compound, system, method, remark, result
gas-phase reaction [AlF3]2 → 2 AlF3, -, a collision-limit estimate on CCSD(T)//PBE0-D3(BJ), not checked against measurements, log10 of the upper-bound first-order rate constant (s⁻¹) in the high-pressure limit at 200 °C -4.6; log10 of the upper-bound first-order rate constant (s⁻¹) in the high-pressure limit at 300 °C -0.7; log10 of the upper-bound first-order rate constant (s⁻¹) in the high-pressure limit at 400 °C 2.1
P21/c monoclinic phase of Hf₀.₅Zr₀.₅O₂ with Ba dopants at 3.12% of cation sites and charge-neutralizing O vacancies at 1.56% of sites, "ε_xx = ε_yy = +3% referred to the polar phase's (001) plane, this phase's own lowest-energy orientation, one SQS realization, Zr₁₆Hf₁₅BaO₆₃", r²SCAN, not checked against measurements, shortest cell edge in the pseudocubic setting 5.123 angstrom; intermediate pseudocubic lattice constant 5.206 angstrom; longest pseudocubic lattice constant 5.447 angstrom
amorphous In-Zn mixed oxide with a molar In-to-Zn ratio of 1:3, "In atom (bonded to 6 O at 2.14 to 2.31 Å), non-defective cell, melt-quench realization 4", HSE06 on r²SCAN geometries, "such values missed their lab check, which had only other elements; a learned potential made the glass", ¹¹⁵In quadrupolar coupling constant C_Q -154 MHz
amorphous In-Ga-Zn oxide (In:Ga:Zn = 5:1:6), "90 O atoms, defect-free, quenched sample 4", r²SCAN with semicore states, such values missed their lab check; a learned potential made the glass, mean abs(C_Q) of O-17 over all sites 3.05 MHz; average absolute ¹⁷O NQCC (C_Q) across the 23 sites bonded to 3 metal cations 4.43 MHz; average absolute ¹⁷O NQCC (C_Q) across the 65 sites bonded to 4 metal cations 2.61 MHz